{"compound": "gas-phase abstraction Ni(tmeda)Cl2 + F → Ni(CH3N(CH3)CH2CHN(CH3)CH3)Cl2 + HF", "system": "tmeda: tetramethylethylenediamine", "method": "ωB97M-V//ωB97X-D3(BJ)", "remark": "spin-contaminated", "Eckart tunneling correction factor for the highest transition state at 100 °C": 1, "Eckart tunneling correction factor for the highest transition state at 200 °C": 1, "Eckart tunneling correction factor for the highest transition state at 300 °C": 1, "Eckart tunneling correction factor for the highest transition state at 400 °C": 1}
{"compound": "gas-phase oxygen transfer Ir(hfac)(CO)2 + N2O → IrO(hfac)(CO)2 + N2", "system": "hfac: hexafluoroacetylacetonate", "method": "ωB97M-V//ωB97X-D3(BJ)", "Eckart tunneling correction factor for the highest transition state at 100 °C": 1.4, "Eckart tunneling correction factor for the highest transition state at 200 °C": 1.2, "Eckart tunneling correction factor for the highest transition state at 300 °C": 1.2, "Eckart tunneling correction factor for the highest transition state at 400 °C": 1.1}
{"compound": "gas-phase abstraction Ti(CH3CH(CH3)O)4 + H → Ti(CH3CH(CH3)O)3(CH3C(CH3)O) + H2", "method": "ωB97M-V//ωB97X-D3(BJ)", "Eckart tunneling correction factor for the highest transition state at 100 °C": 1.6, "Eckart tunneling correction factor for the highest transition state at 200 °C": 1.3, "Eckart tunneling correction factor for the highest transition state at 300 °C": 1.2, "Eckart tunneling correction factor for the highest transition state at 400 °C": 1.2}
{"compound": "gas-phase ligand exchange Cu(iPr-amd) + SiH(CH3)3 → CuH + Si(CH3)3(N(C(CH3)(NCH(CH3)2))(CH(CH3)2))", "system": "iPr-amd: N,N'-diisopropylacetamidinate", "method": "ωB97M-V//ωB97X-D3(BJ)", "Eckart tunneling correction factor for the highest transition state at 100 °C": 1, "Eckart tunneling correction factor for the highest transition state at 200 °C": 1, "Eckart tunneling correction factor for the highest transition state at 300 °C": 1, "Eckart tunneling correction factor for the highest transition state at 400 °C": 1}
{"compound": "gas-phase reaction MoH2Cp2 + Si(OCH3)(OSiH3)3 → MoH2(CH3O)Cp + Si(OSiH3)3(cyclo[CHCHCHCHCH])", "system": "second reactant: a molecular model of a methoxy group; surface modeled: silica", "method": "ωB97M-V//ωB97X-D3(BJ)", "Eckart tunneling correction factor for the highest transition state at 100 °C": 1, "Eckart tunneling correction factor for the highest transition state at 200 °C": 1, "Eckart tunneling correction factor for the highest transition state at 300 °C": 1, "Eckart tunneling correction factor for the highest transition state at 400 °C": 1}
{"compound": "ligand exchange Pt(acac)2 + SiH2Cl2 → PtH(acac) + SiHCl2OC(CH3)(CHC(CH3)(O)) in the gas phase", "system": "acac: acetylacetonate", "method": "ωB97M-V//ωB97X-D3(BJ)", "Eckart tunneling correction factor for the highest transition state at 100 °C": 1, "Eckart tunneling correction factor for the highest transition state at 200 °C": 1, "Eckart tunneling correction factor for the highest transition state at 300 °C": 1, "Eckart tunneling correction factor for the highest transition state at 400 °C": 1}
{"compound": "vapor-phase protonolysis of Al(N(CH3)2)3 with PH3, yielding Al(N(CH3)2)2(PH2) + HN(CH3)2", "method": "ωB97M-V//ωB97X-D3(BJ)", "Eckart tunneling correction factor for the highest transition state at 100 °C": 2.9, "Eckart tunneling correction factor for the highest transition state at 200 °C": 1.9, "Eckart tunneling correction factor for the highest transition state at 300 °C": 1.6, "Eckart tunneling correction factor for the highest transition state at 400 °C": 1.4}
{"compound": "Ir(Me-amd)(CO)2 + O → Ir(CH3NC(CH2)NCH3)(CO)2 + OH in the gas phase", "system": "Me-amd: N,N'-dimethylacetamidinate", "method": "ωB97M-V//ωB97X-D3(BJ)", "Eckart tunneling correction factor for the highest transition state at 100 °C": 1, "Eckart tunneling correction factor for the highest transition state at 200 °C": 1, "Eckart tunneling correction factor for the highest transition state at 300 °C": 1, "Eckart tunneling correction factor for the highest transition state at 400 °C": 1}
{"compound": "gas-phase reaction SnClI3 + HI → SnI4 + HCl", "method": "ωB97M-V//ωB97X-D3(BJ)", "Eckart tunneling correction factor for the highest transition state at 100 °C": 1.3, "Eckart tunneling correction factor for the highest transition state at 200 °C": 1.2, "Eckart tunneling correction factor for the highest transition state at 300 °C": 1.1, "Eckart tunneling correction factor for the highest transition state at 400 °C": 1.1}
{"compound": "the gas-phase protolysis TaCl3I2 + HI → TaCl2I3 + HCl", "method": "ωB97M-V//ωB97X-D3(BJ)", "Eckart tunneling correction factor for the highest transition state at 100 °C": 1.3, "Eckart tunneling correction factor for the highest transition state at 200 °C": 1.2, "Eckart tunneling correction factor for the highest transition state at 300 °C": 1.1, "Eckart tunneling correction factor for the highest transition state at 400 °C": 1.1}
{"compound": "gas-phase protolysis Mo(N(CH3)2)4 + CH3CH(CH3)OH → Mo(CH3CH(CH3)O)(N(CH3)2)3 + HN(CH3)2", "method": "ωB97M-V//ωB97X-D3(BJ)", "Eckart tunneling correction factor for the highest transition state at 100 °C": 1.6, "Eckart tunneling correction factor for the highest transition state at 200 °C": 1.3, "Eckart tunneling correction factor for the highest transition state at 300 °C": 1.2, "Eckart tunneling correction factor for the highest transition state at 400 °C": 1.2}
{"compound": "gas-phase formation of SnBrCl and BBr2Cl from SnCl2 and BBr3 via ligand exchange", "method": "ωB97M-V//ωB97X-D3(BJ)", "Eckart tunneling correction factor for the highest transition state at 100 °C": 1, "Eckart tunneling correction factor for the highest transition state at 200 °C": 1, "Eckart tunneling correction factor for the highest transition state at 300 °C": 1, "Eckart tunneling correction factor for the highest transition state at 400 °C": 1}
{"compound": "gas-phase reaction IrF6 + H2O2 → Ir(OOH)F5 + HF", "method": "ωB97M-V//ωB97X-D3(BJ)", "highest-TS Eckart tunneling factor at 100 °C (quartet path)": 1, "highest-TS Eckart tunneling factor at 200 °C (quartet path)": 1, "highest-TS Eckart tunneling factor at 300 °C (quartet path)": 1, "highest-TS Eckart tunneling factor at 400 °C (quartet path)": 1}
{"compound": "gas-phase ligand exchange Ti(N(CH3)2)3Cp + AlCl3 → Ti(N(CH3)2)3Cl + AlCpCl2", "method": "ωB97M-V//ωB97X-D3(BJ)", "Eckart tunneling correction factor for the highest transition state at 100 °C": 1, "Eckart tunneling correction factor for the highest transition state at 200 °C": 1, "Eckart tunneling correction factor for the highest transition state at 300 °C": 1, "Eckart tunneling correction factor for the highest transition state at 400 °C": 1}
{"compound": "gas-phase silylation reaction SiH2I2 + SiH2Cl2 → SiHCl2SiHI2 + H2", "method": "ωB97M-V//ωB97X-D3(BJ)", "Eckart tunneling correction factor for the highest transition state at 100 °C": 3.5, "Eckart tunneling correction factor for the highest transition state at 200 °C": 2, "Eckart tunneling correction factor for the highest transition state at 300 °C": 1.6, "Eckart tunneling correction factor for the highest transition state at 400 °C": 1.4}
{"compound": "the gas-phase reaction Hf(MeCp)2(CH3)2 + Si(O)(OSiH3)2 → Hf(OSi(OSiH3)2(cyclo[C(CH3)CHCHCHCH]))(MeCp)(CH3)2", "system": "second reactant: a molecular model of a silanone, which is an Si=O; surface modeled: silica", "method": "ωB97M-V//ωB97X-D3(BJ)", "Eckart tunneling correction factor for the highest transition state at 100 °C": 1, "Eckart tunneling correction factor for the highest transition state at 200 °C": 1, "Eckart tunneling correction factor for the highest transition state at 300 °C": 1, "Eckart tunneling correction factor for the highest transition state at 400 °C": 1}
{"compound": "the gas-phase silylation NbCl5 + Si2Cl6 → Nb(SiCl3)Cl4 + SiCl4", "method": "ωB97M-V//ωB97X-D3(BJ)", "Eckart tunneling correction factor for the highest transition state at 100 °C": 1, "Eckart tunneling correction factor for the highest transition state at 200 °C": 1, "Eckart tunneling correction factor for the highest transition state at 300 °C": 1, "Eckart tunneling correction factor for the highest transition state at 400 °C": 1}
{"compound": "the gas-phase ligand exchange Ru(CH3)Cp(CO)2 + GeH4 → RuHCp(CO)2 + GeH3CH3", "method": "ωB97M-V//ωB97X-D3(BJ)", "Eckart tunneling correction factor for the highest transition state at 100 °C": 1, "Eckart tunneling correction factor for the highest transition state at 200 °C": 1, "Eckart tunneling correction factor for the highest transition state at 300 °C": 1, "Eckart tunneling correction factor for the highest transition state at 400 °C": 1}
{"compound": "gas-phase oxidative addition Mo(EtCp)2 + NH3 → MoH(EtCp)2(NH2)", "method": "ωB97M-V//ωB97X-D3(BJ)", "singlet-path transmission coefficient κ (Eckart tunneling, highest TS, 100 °C)": 3.2, "singlet-path transmission coefficient κ (Eckart tunneling, highest TS, 200 °C)": 2, "singlet-path transmission coefficient κ (Eckart tunneling, highest TS, 300 °C)": 1.6, "singlet-path transmission coefficient κ (Eckart tunneling, highest TS, 400 °C)": 1.4}
{"compound": "gas-phase insertion TiCpCl3 + SiF2 → Ti(SiClF2)CpCl2", "method": "ωB97M-V//ωB97X-D3(BJ)", "Eckart tunneling correction factor for the highest transition state at 100 °C": 1, "Eckart tunneling correction factor for the highest transition state at 200 °C": 1, "Eckart tunneling correction factor for the highest transition state at 300 °C": 1, "Eckart tunneling correction factor for the highest transition state at 400 °C": 1}
{"compound": "gas-phase protolysis MoCp2Cl2 + HCOOH → Mo(HCOO)Cp2Cl + HCl", "method": "ωB97M-V//ωB97X-D3(BJ)", "remark": "spin-contaminated", "Eckart tunneling correction factor for the highest transition state at 100 °C": 1, "Eckart tunneling correction factor for the highest transition state at 200 °C": 1, "Eckart tunneling correction factor for the highest transition state at 300 °C": 1, "Eckart tunneling correction factor for the highest transition state at 400 °C": 1}
{"compound": "gas-phase reaction Rh(Me-amd)(CO)2 + NH2 → Rh(CH3NC(CH2)NCH3)(CO)2 + NH3", "system": "Me-amd: N,N'-dimethylacetamidinate", "method": "ωB97M-V//ωB97X-D3(BJ)", "Eckart tunneling correction factor for the highest transition state at 100 °C": 9.3, "Eckart tunneling correction factor for the highest transition state at 200 °C": 3.9, "Eckart tunneling correction factor for the highest transition state at 300 °C": 2.5, "Eckart tunneling correction factor for the highest transition state at 400 °C": 1.9}
{"compound": "gas-phase oxidative-addition pathway from Rh(CH2CHCH2)(CO)2 + GeH4 to RhH(CH2CHCH2)(GeH3)(CO)2", "method": "ωB97M-V//ωB97X-D3(BJ)", "Eckart tunneling correction factor for the highest transition state at 100 °C": 1, "Eckart tunneling correction factor for the highest transition state at 200 °C": 1, "Eckart tunneling correction factor for the highest transition state at 300 °C": 1, "Eckart tunneling correction factor for the highest transition state at 400 °C": 1}
{"compound": "gas-phase formation of Hf(CH3O)3Cl and SiH2ClOCH3 from Hf(CH3O)4 and SiH2Cl2 via ligand exchange", "method": "ωB97M-V//ωB97X-D3(BJ)", "Eckart tunneling correction factor for the highest transition state at 100 °C": 1, "Eckart tunneling correction factor for the highest transition state at 200 °C": 1, "Eckart tunneling correction factor for the highest transition state at 300 °C": 1, "Eckart tunneling correction factor for the highest transition state at 400 °C": 1}